When N on the O site (N_O) in monoclinic zirconium(IV) oxide (charge 0, spin 1/2, on the O site with 3 Zr at a mean 2.09 Å, about C1 symmetry, nucleus: Zr with 6 O at 2.05 to 2.27 Å and 1 N at 2.12 Å, 2.12 Å from the atom with the most spin) is calculated with r²SCAN on HSE06 geometries (remark: this charge is never the stable one; the isotropic part lacks core polarization; in a test radical the isotropic part was over 25% off the all-electron value), the axial hyperfine parameter b of ⁹¹Zr (defined by A∥ = a + 2b) is -0.82 MHz.
We ran PBEsol on HSE06 geometries on the Zr vacancy (V_Zr) in ordered Hf0.5Zr0.5O2 [Pc] (polar orthorhombic phase, Hf and Zr in alternate (001) planes, charge -3, spin 1/2, about C1 symmetry, nucleus: Zr with 7 O at 2.03 to 2.28 Å, 3.2 Å from the atom with the most spin) (remark: this charge is never the stable one; the isotropic part lacks core polarization) and found that its axial hyperfine parameter b of ⁹¹Zr (defined by A∥ = a + 2b) is -0.16 MHz.